Calculated properties

Compound, Space group, Functional, Remark, Result, measured
Os2BeSi2, I4/mmm, DFT-PBEsol, -, mass density 12.25 g/cm3; energy above the convex hull of competing phases 76 meV/atom; DOS(EF) 0.15 per eV per atom, -
rhombohedral Al6MgCs4F24, R-3m, r2SCAN+rVV10, -, shear elastic modulus 17 GPa; E 46 GPa, -
(0001) hexagonal SrLiAs surface, P-6m2, r2SCAN+rVV10, -, surface energy γ 0.9 J/m^2, -
(0001) rhombohedral CrAlO3 surface, R3c, DFT-r2SCAN, may be polar, surface energy γ 1.9 J/m^2, -
orthorhombic PdTlRbI4, Pmmm, vdW-DF-cx, -, magnetization M 0.0 μB per atom, -
orthorhombic In20Nb7Zr, Cmcm, DFT-r2SCAN, -, magnetization M 0.0 μB per atom, -
tetragonal Ti2Si, I4/mcm, DFT-PBEsol, -, average vacancy-set energy 3.23 eV, -
grossular garnet Al2Ca3Si3O12, -, DFT-HSE06, -, magnetization M 0.0 μB per atom, -
orthorhombic TaTi2N3, Immm, DFT-r2SCAN, -, mass density 8.91 g/cm3; energy above the convex hull of competing phases 89 meV/atom; cohesive energy per atom 6.94 eV per atom; DOS(EF) 0.43 per eV per atom, -
tetragonal InAsO4, I-4, DFT-HSE06, -, E_f -1.4 eV per atom, InAsO4 (phase not stated): formation enthalpy -233.8 kcal/mol (298 K)
orthorhombic Zn2CdO3, Cmc21, r2SCAN+rVV10, -, mass density 6.21 g/cm3; energy above the convex hull of competing phases 35 meV/atom; cohesive energy per atom 3.72 eV per atom, -
trigonal Zn6CdSi42P6, P-31m, r2SCAN+rVV10, -, V/N 21 A^3/atom, -
monoclinic TaHf23TlSi7O64, Cm, "a learned potential, on a structure that the potential relaxed and DFT didn't", -, "mean atomic volume of the structure optimised with a machine-learned potential and not with DFT 10.56 A^3/atom; MLFF formation energy E_form of the MLFF-optimised structure without DFT re-optimisation -3.589 eV per atom; energy relative to competing phases from a machine-learning potential, on a geometry optimized with the potential but not with DFT 71 meV/atom", -
monoclinic ReMoCsO7, Cc, r2SCAN+U+rVV10, -, V/N 16 A^3/atom, -
monoclinic ZrPt2Ce8O20, C2/m, r2SCAN+U, -, shear elastic modulus 71 GPa; E 188 GPa, -
orthorhombic TcTaC2, Imm2, DFT-r2SCAN, -, magnetization M 0.0 μB per atom, -